Computed values

- 4H-silicon carbide, cadmium at the silicon position (Cd_{Si}), 4H polytype, charge +1, spin 3/2, on the hexagonal site of Si, about C3v symmetry, nucleus: Cd with 4 C at 2.17 to 2.18 Å, part of the defect, 2.17 Å from the atom with the most spin: DFT-HSE06 (remark: the isotropic part lacks core polarization) ¹¹¹Cd principal hyperfine coupling of smallest magnitude 368 MHz, middle-magnitude eigenvalue of the ¹¹¹Cd hyperfine tensor A 370 MHz, ¹¹¹Cd principal hyperfine coupling of largest magnitude 370 MHz
- zinc-blende GaP (space group F-43m), Cd on Ga's site next to Mg on Ga's site, charge -1, spin 1/2, about Cs symmetry, nucleus: Cd with 4 P at 2.48 to 2.52 Å, part of the defect, 2.52 Å from the atom with the most spin: DFT-HSE06 (remark: the isotropic part lacks core polarization) ¹¹¹Cd principal hyperfine coupling of smallest magnitude 97.1 MHz, middle-magnitude eigenvalue of the ¹¹¹Cd hyperfine tensor A 184 MHz, ¹¹¹Cd principal hyperfine coupling of largest magnitude 197 MHz